{"formula": "CsLiSO3·2H2O", "sg": "#8", "xc": "r2SCAN+rVV10", "shear modulus [GPa]": 11, "Young's modulus [GPa]": 28}
{"formula": "AlCu4Zn", "sg": "#12", "xc": "r²SCAN", "shear modulus [GPa]": 38, "Young's modulus [GPa]": 104}
{"formula": "BaKO9P3", "sg": "#2", "xc": "r2SCAN+rVV10", "shear modulus [GPa]": 23, "Young's modulus [GPa]": 58}
{"formula": "Ce2Ru2Tl", "sg": "#65", "xc": "r²SCAN", "shear modulus [GPa]": 29, "Young's modulus [GPa]": 79}
{"formula": "AsCaFeO5", "sg": "#19", "xc": "r2SCAN+U", "shear modulus [GPa]": 47, "Young's modulus [GPa]": 119}
{"formula": "Sc8As4Se3", "sg": "C2/m", "xc": "r²SCAN", "shear modulus [GPa]": 54, "Young's modulus [GPa]": 132}
{"formula": "CHfZr", "sg": "#74", "xc": "r²SCAN", "shear modulus [GPa]": 76, "Young's modulus [GPa]": 194}
{"formula": "CaMn3O12V4", "sg": "#12", "xc": "r2SCAN+U", "shear modulus [GPa]": 102, "Young's modulus [GPa]": 264}
{"formula": "F6MnTl", "sg": "#2", "xc": "r2SCAN+U", "shear modulus [GPa]": 20, "Young's modulus [GPa]": 47}
{"formula": "H7Mg2Rb3", "sg": "#139", "xc": "r²SCAN", "shear modulus [GPa]": 18, "Young's modulus [GPa]": 44}
{"formula": "LiN3V2", "sg": "#12", "xc": "r²SCAN", "shear modulus [GPa]": 183, "Young's modulus [GPa]": 437}
{"formula": "orthorhombic Gd2O5Ti", "xc": "r2SCAN+U", "shear modulus [GPa]": 67, "Young's modulus [GPa]": 173}